DFT results

- RbBr3 in Pnma: r2SCAN electronic permittivity 3.42, lowest optical vibration at Γ 26 cm⁻¹, highest vibration at Γ, with the longitudinal shift 231 cm⁻¹
- KTa(BO3)2 in R-3, #148: HSE06 electronic permittivity 2.96, lowest optical vibration at Γ 104 cm⁻¹, highest vibration at Γ, with the longitudinal shift 1456 cm⁻¹